Simulation summary

- a Si dangling bond (backed by three Si) with B in place of the Si near the interface of Al2O3 on Si(001), 0.9 Å into the Si from interface 1, the upper (001) face of Si against Al2O3: HISS (remark: one site in one model; not checked against measurements) passivation reaction energy (negative if exothermic) exchanging atoms with α-rhombohedral B and Si (Fermi level at mid-gap of Si) 0.37 eV